DFT results

Cs2NiF5 (space group P4/mmm); r²SCAN+rVV10; net magnetic moment 0.00 μB/atom
MoAg8 (space group I4/mmm); DFT-PBEsol; net magnetic moment 0.33 μB/atom
SrMn2NAs (space group Cmcm), on the lattice of CaMn2NAs; optB88-vdW; net magnetic moment 0.00 μB/atom
CaMn2NP (space group Cmcm); DFT (r2SCAN); net magnetic moment 1.07 μB/atom
Ti3Ni2Ga (space group P4/mmm), fixed Sc3Ni2Ga cell; WC; net magnetic moment 0.29 μB/atom
Sr2MnSnO6 (space group I4/m); DFT-PBEsol; net magnetic moment 0.30 μB/atom
Heusler TiCo2Al (space group Fm-3m), +2% uniaxial deformation along [110]; DFT-PBEsol; net magnetic moment 0.24 μB/atom; vs experimental value: unstrained TiCo2Al (L2_1 Heusler, Fm-3m): saturation moment per atom = 0.185 μB
BaTiMnSb2O (space group Pmmm); DFT-PBEsol; net magnetic moment 0.53 μB/atom